DFT results

gas-phase electron-impact dissociative ionization PO2H + e⁻ → H⁺ + PO2 + 2e⁻ by PBE0-D3(BJ)//ωB97X-D3(BJ) (remark: not checked against measurements) -> thermochemical threshold energy at 0 K 16.94 eV
loss of O⁻ from NbOCl2 on gas-phase electron attachment to leave neutral NbCl2 by CCSD(T)//ωB97X-D3(BJ) (remark: not checked against measurements; some of this molecule's thresholds have a large triples correction) -> thermochemical threshold energy at 0 K 6.06 eV
gas-phase ion-pair formation e⁻ + RhCp(thf) → RhCp⁻ + THF⁺ + e⁻, thf: tetrahydrofuran by PBE0-D3(BJ)//ωB97X-D3(BJ) (remark: not checked against measurements) -> thermochemical threshold energy at 0 K 9.15 eV
the gas-phase ion-pair formation e⁻ + AsH2I → AsHI⁺ + H⁻ + e⁻ by CCSD(T)//ωB97X-D3(BJ) (remark: not checked against measurements) -> thermochemical threshold energy at 0 K 10.62 eV
Cl-atom loss on electron ionization of gaseous SnCl3I (products: SnCl2I⁺ + Cl + 2 e⁻) by PBE0-D3(BJ)//ωB97X-D3(BJ) (remark: not checked against measurements) -> thermochemical threshold energy at 0 K 11.72 eV
loss of O⁻ from FSO3H on gas-phase electron attachment to leave neutral HOSFO, parent molecule: fluorosulfonic acid by r2SCAN-D4//ωB97X-D3(BJ) (remark: not checked against measurements) -> thermochemical threshold energy at 0 K 2.96 eV
gas-phase dissociative ionization e⁻ + guan → (CH3)2CHNC(N(CH3)2)NC(CH3)2 + H⁺ + 2 e⁻, parent molecule: the neutral radical of the N,N'-diisopropyl-2-dimethylamidoguanidinato ligand by PBE0-D3(BJ)//ωB97X-D3(BJ) (remark: not checked against measurements) -> thermochemical threshold energy at 0 K 14.79 eV
Br-loss channel forming RhBr⁻ in DEA to gaseous RhBr2 by CCSD(T)//ωB97X-D3(BJ) (remark: not checked against measurements; spin-contaminated) -> thermochemical threshold energy at 0 K 0.93 eV
gas-phase dissociative ionization e⁻ + Ag(Me-amd) → Ag⁺ + Me-amd + 2 e⁻, Me-amd: N,N'-dimethylacetamidinato by ωB97M-V//ωB97X-D3(BJ) (remark: not checked against measurements) -> thermochemical threshold energy at 0 K 9.28 eV
the gas-phase dissociative electron attachment e⁻ + CHF2Br → CHFBr⁻ + F by r2SCAN-D4//ωB97X-D3(BJ) (remark: not checked against measurements) -> thermochemical threshold energy at 0 K 3.71 eV
gas-phase dissociative ionization e⁻ + ZnMe(SiH3) → ZnMe + SiH3⁺ + 2 e⁻ by PBE0-D3(BJ)//ωB97X-D3(BJ) (remark: not checked against measurements) -> thermochemical threshold energy at 0 K 11.11 eV
the gas-phase ion-pair formation e⁻ + B(tBu)Cl2 → B(tBu)Cl⁺ + Cl⁻ + e⁻ by PBE0-D3(BJ)//ωB97X-D3(BJ) (remark: not checked against measurements) -> thermochemical threshold energy at 0 K 8.06 eV